Formula & Method & Remark & Formation energy of the Ru vacancy [eV] & Formation energy of the Ru self-interstitial [eV] \\
\hline
self-diffusion in pure bulk ruthenium & r²SCAN+rVV10 & the same calculation in r2SCAN missed its lab check & 3.07 & 8.99 \\